DFT results

* BaCaGa4O8 (Imm2), at 20 GPa: DFT-r2SCAN (remark: without LO-TO splitting) top optical phonon 855 cm⁻¹
* orthorhombic Sr2IrRhIn4 (Amm2): PET-OMat-S (machine-learned potential) (remark: without LO-TO splitting) top optical phonon 143 cm⁻¹
* tetragonal ZnSc2Hf (P4/mmm): DFT-PBEsol (remark: without LO-TO splitting) top optical phonon 197 cm⁻¹
* Sn2PtSe6 (P-31m), +0.75% biaxial strain in the (0001) plane: rVV10 (remark: without LO-TO splitting) top optical phonon 210 cm⁻¹